Calculated properties

[r2SCAN+rVV10] Ba2 N2 Nd1 [Immm, no. 71]: D_calc = 5.86 g/cc, E_compound − E_competing phases = 243 meV/atom, total DOS at the Fermi energy = 0.25 per eV per atom
[DFT (r2SCAN)] Na1 Nb1 Te2 [P6_3/mmc, no. 194]: D_calc = 6.04 g/cc, E_compound − E_competing phases = 12 meV/atom, cohesive energy = 3.78 eV/atom
[DFT (r2SCAN)] Pd9 Ta1 Ti6 [P2/m, no. 10], ISPIN = 1: D_calc = 9.49 g/cc, cohesive energy = 5.12 eV/atom, total DOS at the Fermi energy = 0.637 per eV per atom
[DFT (r2SCAN)] marcasite-type RuN2: D_calc = 7.96 g/cc, E_compound − E_competing phases = 270 meV/atom, cohesive energy = 5.03 eV/atom, total DOS at the Fermi energy = 0.34 per eV per atom